DFT results

tungsten (W), +1% uniaxial strain along [111]; r2SCAN; resistivity times mean free path, ρλ (in the basal plane): 8.919 10⁻¹⁶ Ω m²; resistivity times mean free path, ρλ (along c): 9.036 10⁻¹⁶ Ω m²; energy relative to the unstrained cell: 1.200 meV/atom; uniaxial stress, positive in tension: 2.938 GPa
Sc2Ir (I4/mmm); r2SCAN; resistivity times mean free path, ρλ (in the basal plane): 19.79 10⁻¹⁶ Ω m²; resistivity times mean free path, ρλ (along c): 8.062 10⁻¹⁶ Ω m²
Hf2CS (R3m); PBEsol; resistivity times mean free path, ρλ (in the basal plane): 68.26 10⁻¹⁶ Ω m²; energy relative to the P63/mmc structure: 21.71 meV/atom; Poisson's ratio (Hill average): 0.208; longitudinal speed of sound in a polycrystal: 5.699 km/s; transverse speed of sound in a polycrystal: 3.459 km/s; elastic Debye temperature: 467.1 K
La2O (P4/mmm); r2SCAN; resistivity times mean free path, ρλ (in the basal plane): 9.326 10⁻¹⁶ Ω m²; resistivity times mean free path, ρλ (along c): 9.489 10⁻¹⁶ Ω m²
Si2CGe (P3m1); AM05; resistivity times mean free path, ρλ (in the basal plane): 14.81 10⁻¹⁶ Ω m²; resistivity times mean free path, ρλ (along c): 40.06 10⁻¹⁶ Ω m²
TaW2Ru2 (I4/mmm); PBEsol; resistivity times mean free path, ρλ (in the basal plane): 7.538 10⁻¹⁶ Ω m²; resistivity times mean free path, ρλ (along c): 15.56 10⁻¹⁶ Ω m²; Poisson's ratio (Hill average): 0.386; longitudinal speed of sound in a polycrystal: 4.687 km/s; transverse speed of sound in a polycrystal: 2.022 km/s; elastic Debye temperature: 273.2 K
HfBC (P6_3/mmc); PBEsol; resistivity times mean free path, ρλ (in the basal plane): 7.495 10⁻¹⁶ Ω m²; resistivity times mean free path, ρλ (along c): 5.920 10⁻¹⁶ Ω m²; Poisson's ratio (Hill average): 0.219; longitudinal speed of sound in a polycrystal: 6.572 km/s; transverse speed of sound in a polycrystal: 3.944 km/s; elastic Debye temperature: 619.8 K
PtAu (P4/nmm); r2SCAN; resistivity times mean free path, ρλ (in the basal plane): 7.369 10⁻¹⁶ Ω m²; resistivity times mean free path, ρλ (along c): 12.99 10⁻¹⁶ Ω m²
TaMo5 (P-3m1); PBEsol; resistivity times mean free path, ρλ (in the basal plane): 7.416 10⁻¹⁶ Ω m²; resistivity times mean free path, ρλ (along c): 6.960 10⁻¹⁶ Ω m²; Poisson's ratio (Hill average): 0.309; longitudinal speed of sound in a polycrystal: 6.035 km/s; transverse speed of sound in a polycrystal: 3.174 km/s; elastic Debye temperature: 422.3 K
Ti3InZn2 (P4/mmm); PBEsol; resistivity times mean free path, ρλ (in the basal plane): 8.444 10⁻¹⁶ Ω m²; resistivity times mean free path, ρλ (along c): 24.49 10⁻¹⁶ Ω m²; Poisson's ratio (Hill average): 0.298; longitudinal speed of sound in a polycrystal: 5.334 km/s; transverse speed of sound in a polycrystal: 2.863 km/s; elastic Debye temperature: 377.4 K
La3Ge (I4/mmm); PBEsol; resistivity times mean free path, ρλ (in the basal plane): 9.258 10⁻¹⁶ Ω m²; resistivity times mean free path, ρλ (along c): 11.35 10⁻¹⁶ Ω m²; Poisson's ratio (Hill average): 0.362
TaAl (P4/nmm); PBEsol; resistivity times mean free path, ρλ (in the basal plane): 9.501 10⁻¹⁶ Ω m²; resistivity times mean free path, ρλ (along c): 11.97 10⁻¹⁶ Ω m²
YNiGe2 (R-3m); r2SCAN; resistivity times mean free path, ρλ (in the basal plane): 18.15 10⁻¹⁶ Ω m²; resistivity times mean free path, ρλ (along c): 16.63 10⁻¹⁶ Ω m²
Sc2AuGa3 (P3m1); PBEsol; resistivity times mean free path, ρλ (in the basal plane): 27.83 10⁻¹⁶ Ω m²; resistivity times mean free path, ρλ (along c): 70.94 10⁻¹⁶ Ω m²; Poisson's ratio (Hill average): 0.255; longitudinal speed of sound in a polycrystal: 4.753 km/s; transverse speed of sound in a polycrystal: 2.726 km/s; elastic Debye temperature: 345.0 K
TaNi2Ga (P4/mmm); r2SCAN; resistivity times mean free path, ρλ (in the basal plane): 6.105 10⁻¹⁶ Ω m²; resistivity times mean free path, ρλ (along c): 11.88 10⁻¹⁶ Ω m²
ZnSn (P-6m2); r2SCAN; resistivity times mean free path, ρλ (in the basal plane): 6.719 10⁻¹⁶ Ω m²; resistivity times mean free path, ρλ (along c): 7.094 10⁻¹⁶ Ω m²
NiRhAl2 (P3m1), on the lattice of NiCuAl2; PBEsol; resistivity times mean free path, ρλ (in the basal plane): 7.362 10⁻¹⁶ Ω m²; resistivity times mean free path, ρλ (along c): 17.18 10⁻¹⁶ Ω m²
niobium gallium carbide (Nb2GaC) (R-3m); PBEsol; resistivity times mean free path, ρλ (in the basal plane): 11.72 10⁻¹⁶ Ω m²; resistivity times mean free path, ρλ (along c): 12.03 10⁻¹⁶ Ω m²; energy relative to the R3m structure: 76.24 meV/atom
Y2NiMg (P4/mmm); PBEsol; resistivity times mean free path, ρλ (in the basal plane): 12.86 10⁻¹⁶ Ω m²; resistivity times mean free path, ρλ (along c): 18.37 10⁻¹⁶ Ω m²; Poisson's ratio (Hill average): 0.290; longitudinal speed of sound in a polycrystal: 4.425 km/s; transverse speed of sound in a polycrystal: 2.407 km/s; elastic Debye temperature: 282.3 K
MoPt (P4/nmm); PBEsol; resistivity times mean free path, ρλ (in the basal plane): 6.606 10⁻¹⁶ Ω m²; resistivity times mean free path, ρλ (along c): 15.74 10⁻¹⁶ Ω m²
CoNiCuAl3 (P3m1); PBEsol; resistivity times mean free path, ρλ (in the basal plane): 10.90 10⁻¹⁶ Ω m²; resistivity times mean free path, ρλ (along c): 13.13 10⁻¹⁶ Ω m²; Poisson's ratio (Hill average): 0.304; longitudinal speed of sound in a polycrystal: 6.594 km/s; transverse speed of sound in a polycrystal: 3.496 km/s; elastic Debye temperature: 509.2 K
HfNbP2 (R3m); r2SCAN; resistivity times mean free path, ρλ (in the basal plane): 14.13 10⁻¹⁶ Ω m²; resistivity times mean free path, ρλ (along c): 11.18 10⁻¹⁶ Ω m²
BaMg (P4/mmm); r2SCAN; resistivity times mean free path, ρλ (in the basal plane): 18.12 10⁻¹⁶ Ω m²; resistivity times mean free path, ρλ (along c): 18.29 10⁻¹⁶ Ω m²
ordered Hf0.5Zr0.5Mo (P4/mmm); PBEsol; resistivity times mean free path, ρλ (in the basal plane): 4.303 10⁻¹⁶ Ω m²; resistivity times mean free path, ρλ (along c): 4.129 10⁻¹⁶ Ω m²